DFT results

We ran r2SCAN+rVV10 on diethylzinc adsorbed on a full inhibitor layer of (dimethylamino)trimethylsilane (bound by SiMe3(NMe2) + H* → SiC3H9* + C2H7N; 2.8 per nm²), less one molecule per cell, on a-SiO2 (4.1 OH/nm²) (slab cell with a surface area of 1.45 nm²) (remark: not checked against measurements; one patch of a glass that a learned potential made; the slab has a lower form) and found that its molecular adsorption energy (negative if bound) is -0.78 eV.
We ran r2SCAN-D4/SMD//B3LYP-D4 on aqueous Ge-Si scission with HF2⁻ as the etching species (Ge(SiH3)(OH)2-SiH3 cluster for SiGe) (adduct-free direct pathway, 1 M etchant, 4 added explicit waters) (remark: this method missed its lab check) and found that its G_rel of the reactant complex (RC) at 25 °C, with the infinitely separated reactants set to zero is 3.0 kJ mol⁻¹, its TS1 Gibbs energy minus the sum of the isolated reactant Gibbs energies (Ge-F formation, Ge-Si scission, T = 25 °C) is 126.1 kJ mol⁻¹, its Gibbs free energy of the intermediate (bond cleaved, new group on the central atom) relative to the separated reactants at 25 °C is 114.5 kJ mol⁻¹, its Gibbs free energy change from the isolated reactants to the second transition state (involving 2 H transfers) at 25 °C is 111.2 kJ mol⁻¹ and its product-complex free energy at 25 °C, referenced to the free reactants is -22.1 kJ mol⁻¹.
When the gas-phase reaction WMe6 + NH3 → WMe5(NH2) + CH4 is calculated with PBE0-D3(BJ), the modulus of the imaginary harmonic frequency of the transition structure is 1343 1/cm, the R_TS(N-H) for bond breaking is 1.363 Å, the R_TS(W-C) for bond breaking is 2.519 Å, the d(C-H) of the forming bond in the transition state is 1.339 Å and the d(W-N) of the forming bond in the transition state is 2.168 Å.
We ran a collision-limit estimate on PBE0-D3(BJ) on the gas-phase reaction HfF4(PH3) → HfF4 + PH3 (remark: not checked against measurements) and found that its log₁₀ of the upper-bound high-pressure-limit rate coefficient in s⁻¹ at 200 °C is 12.0 and its log₁₀ of the upper-bound high-pressure-limit rate coefficient in s⁻¹ at 300 °C is 12.8.
We ran r2SCAN-D4/SMD//B3LYP-D4 on the aqueous Si(OH)F2-H + HF reaction (Si-H cleavage) (3 added explicit waters, c(etchant) = 1 mol/L, along the associative path) (remark: this method missed its lab check) and found that its maximum Gibbs energy rise from the reactants or any minimum to a later transition state at 25 °C is 42.4 kJ mol⁻¹ and its per-bond log10 TST rate (rate in s⁻¹) for 1 M etchant at T = 25 °C is 5.4.
When MoO(NH3)Cl adsorbed on the Mo/N-terminated (001) surface of β-Mo2N is calculated with optB88-vdW//rev-vdW-DF2 (remark: the same calculation in rev-vdW-DF2 missed its lab check), the formation energy relative to Mo(s), HCl(g), NH3(g), H2O(g) and H2(g) is -3.79 eV.
When Sc-substituted AlN in the layered hexagonal phase, kept flat, with Sc at 33.3% cation-site occupancy (in-plane lattice fixed to that of wurtzite (0001) at -2% biaxial strain, one Al32Sc16N48 special quasirandom structure) is calculated with LDA (remark: not checked against measurements), the energy relative to the wurtzite film is 325.5 meV per formula unit.
When Fe_Si in silicon (charge 0, spin 2, about Cs symmetry, nucleus: Si with 4 Si at 2.34 to 2.36 Å, 3.92 Å from the atom with the most spin, mean of 3 alike) is calculated with HSE06 (remark: the isotropic part lacks core polarization), the ²⁹Si Fermi contact term is -4.61 MHz and the anisotropic HF interaction constant b for ²⁹Si (defined by A∥ = a + 2b) is -0.96 MHz.
When the gas-phase DEA pathway from CHF2OCH3 to the fragment anion OCH3⁻ and its neutral counterpart CHF2 (parent molecule: difluoromethyl methyl ether) is calculated with CCSD(T)//ωB97X-D3(BJ) (remark: not checked against measurements), the reaction threshold energy from thermochemistry at 0 K is 2.80 eV.
When the aqueous equilibrium [Cu(H2O)6]²⁺ + C4H4O4²⁻ ⇌ [Cu(C4H4O4)(H2O)5] + H2O (ligand, in any protonation state: succinate) is calculated with ωB97M-V/SMD//B3LYP-D4 with no outer waters (remark: this method missed its lab check; the method's mean absolute error on like measurements is 8.1 log units), the log K for binding at 25 °C is 15.1 and the standard Gibbs free energy change for the reaction at 25 °C is -86.4 kJ mol⁻¹.
When gaseous TeHMe (name: hydrido(methyl)tellurium) is calculated with ωB97M-V//ωB97X-D3(BJ) (remark: not checked against measurements), the VIE is 8.35 eV and the ionization energy (adiabatic) is 8.33 eV.
We ran HSE06 on wurtzite AlN containing 16.7 at.% ytterbium relative to total cations (stress-free, Al40Yb8N48 SQS supercell, one configuration, monodomain) (remark: not checked against measurements) and found that its elastic stiffness constant C11 is 329 GPa, its elastic stiffness constant C12 is 140 GPa, its elastic stiffness constant C13 is 122 GPa, its elastic stiffness constant C33 is 286 GPa and its elastic stiffness constant C44 is 102 GPa.
We ran r²SCAN on Ta_Y in Al3YN4 [Cm] (ordered phase of the alloy) (remark: this charge state isn't settled) and found that its distance between Ta and its nearest neighbor N in the +2 charge state is 1.90 Å, its Ta dopant offset from the lattice site at q = +2 is 0.02 Å, its distance between Ta and its nearest neighbor N in the +1 charge state is 1.96 Å, its Ta dopant offset from the lattice site at q = +1 is 0.16 Å, its distance between Ta and its nearest neighbor N in the 0 charge state is 1.94 Å and its Ta dopant offset from the lattice site at q = 0 is 0.28 Å.
When lanthana [P-3m1] (A-type structure, in tension along [0001], other stresses relaxed) is calculated with r²SCAN, the d(La–O) of the most stretched bond at tensile strain ε = 12.5% is 2.752 Å, the d(La–O) of the most stretched bond at tensile strain ε = 15% is 2.878 Å, the d(La–O) of the most stretched bond at tensile strain ε = 16.2% is 2.950 Å and the d(La–O) of the most stretched bond at tensile strain ε = 17.5% is 3.036 Å.
When the gas-phase reaction Zr(SMe)4 → Zr(SMe)3 + SMe is calculated with a collision-limit estimate on CCSD(T)//PBE0-D3(BJ) (remark: not checked against measurements), the log₁₀ of the upper-bound high-pressure-limit rate coefficient in s⁻¹ at 200 °C is -20.7, the log₁₀ of the upper-bound high-pressure-limit rate coefficient in s⁻¹ at 300 °C is -13.8 and the log₁₀ of the upper-bound high-pressure-limit rate coefficient in s⁻¹ at 400 °C is -9.0.
We ran LAK on r2SCAN geometries on an O atom (bonded to 2 In, 1 Ga and 1 Zn; 2.63 Å from the defect) at interstitial H (charge +1; as a hydroxyl; nearest metals Zn at 2.4 Å, In at 2.6 Å, Zn at 2.6 Å, Zn at 2.8 Å and In at 2.9 Å) in low-density amorphous InGaZnO4 (5.24 g/cm³) (remark: such values missed their lab check; a learned potential made the glass) and found that its ¹⁷O C_Q is 3.10 MHz.